First-principles data

Within r²SCAN+rVV10, monoclinic Ta2Al3Gd4TlO16 [P21/c, no. 14] (remark: the magnetic order is undecided) is found to have a maximum local magnetic moment of 6.86 μ_B, a spontaneous magnetization of 0.00 T and an energy of the lowest non-ferromagnetic order relative to the ferromagnetic state of -2 meV per magnetic atom.